Task: estimate the r2SCAN result for V5Fe5Si6 [Amm2].
Answer: mean Bader charge (V) 0.82 e, mean Bader charge (Fe) -0.08 e and mean Bader charge (Si) -0.62 e

Task: estimate the r2SCAN result for triclinic Ag₃Cu₃P₂S₈ [P1, No. 1].
Answer: bulk over shear modulus 3.15, longitudinal sound speed 4.75 km/s, transverse sound speed 2.24 km/s, mean sound speed 2.52 km/s, Debye temperature 281 K and minimum lattice thermal conductivity 0.72 W/(m K)